Q: What does GGA-PBEsol give for neutral Te$_{Hg}$ (site 3 of 3) in trigonal magnesium mercury zinc telluride MgHg$_{3}$Zn$_{2}$Te$_{6}$ in P3m1 (36-atom simulation cell, with respect to the elemental phases)?
A: The defect formation energy is 1.72 eV.

Task: estimate the GGA-PBEsol result for a neutral Au vacancy in Rh2AuIn in P4/mmm (32-atom cell, from the pure elements).
Answer: defect formation energy 1.96 eV

Q: What does r2SCAN+rVV10 give for neutral N$_{C}$ in hexagonal cobalt carbodiimide in P6$_{3}$/mmc (32-atom simulation cell, with respect to the elemental phases) (remark: doubtful: it includes the strain energy of another functional's geometry)?
A: The defect formation energy is 1.26 eV.

Q: What does GGA-PBEsol give for neutral Vac$_{Ag}$ in tetragonal intermetallic Sc$_{2}$Zr$_{2}$Ag in I4/mmm (25-atom simulation cell, with respect to the elemental phases)?
A: The defect formation energy is 1.39 eV.

Task: estimate the optB86b-vdW result for neutral Vac$_{Ge}$ (5-fold site) in tetragonal barium magnesium germanide BaMg$_{4}$Ge$_{3}$ in P4/mmm (32-atom simulation cell, with respect to the elemental phases) (remark: doubtful: it includes the strain energy of another functional's geometry).
Answer: defect formation energy 1.92 eV

Q: What does PET-MAD-S 1.6 (machine-learned potential) give for neutral Vac$_{S}$ in trigonal TaWSSe$_{3}$ in P$\bar{3}$m1 (36-atom simulation cell, with respect to the elemental phases) (remark: doubtful: it includes the strain energy of another functional's geometry)?
A: The defect formation energy is 3.96 eV.

Q: What does DFT-LDA give for a neutral Ge-on-Te antisite (site 10 of 10) in Ge4Bi3InTe10 in Pm (36-atom cell, from the pure elements) (remark: doubtful: it includes the strain energy of another functional's geometry)?
A: The defect formation energy is 1.29 eV.

Task: estimate the OFR2 result for a neutral Si-on-Pd antisite in Hf3Pd4Ge2Si2 in C2/m (33-atom cell, from the pure elements) (remark: doubtful: it includes the strain energy of another functional's geometry).
Answer: defect formation energy 2.30 eV

Q: What does r2SCAN meta-GGA give for neutral Vac$_{Ge}$ (site 2 of 7) in monoclinic Sn$_{3}$Ge$_{7}$Si$_{2}$ in Cm (36-atom simulation cell, with respect to the elemental phases)?
A: The defect formation energy is 1.84 eV.

Task: estimate the rVV10 result for neutral Vac$_{S}$ (next to 2 Pt and 1 S) in monoclinic platinum palladium sulfide PtPdS$_{4}$ in P2$_{1}$/c (24-atom simulation cell, with respect to the elemental phases).
Answer: defect formation energy 2.78 eV

Q: What does r2SCAN meta-GGA give for neutral H$_{i}$ in trigonal CsRbCdHgSb$_{2}$ in P3m1 (24-atom simulation cell, with respect to the elemental phases)?
A: The defect formation energy is 0.99 eV.

Task: estimate the vdW-DF result for a neutral C interstitial in Mg2Pt3Ga2 in R-3m (28-atom cell, from the pure elements) (remark: doubtful: it includes the strain energy of another functional's geometry).
Answer: defect formation energy 3.71 eV

Task: estimate the r2SCAN meta-GGA result for neutral Vac$_{In}$ (site 3 of 4) in trigonal In$_{4}$N$_{3}$As in P3m1 (32-atom simulation cell, with respect to the elemental phases) (remark: doubtful).
Answer: defect formation energy 0.29 eV

Q: What does PET-OMat-S+D3(BJ) (machine-learned potential) give for neutral Vac$_{S}$ (site 1 of 3) in monoclinic ordered ZrS$_{1.5}$Te$_{0.5}$ in C2/m (36-atom simulation cell, with respect to the elemental phases)?
A: The defect formation energy is 3.37 eV.

Task: estimate the r2SCAN meta-GGA result for neutral Vac$_{O}$ in rhombohedral magnesium nickel oxide MgNiO$_{3}$ in R$\bar{3}$ (40-atom simulation cell, with respect to the elemental phases).
Answer: defect formation energy 2.43 eV

Task: estimate the HSE06 hybrid DFT result for a neutral Ba vacancy in BaAg2SiSe2Te2 in C2 (32-atom cell, from the pure elements) (remark: doubtful: it includes the strain energy of another functional's geometry).
Answer: defect formation energy 5.78 eV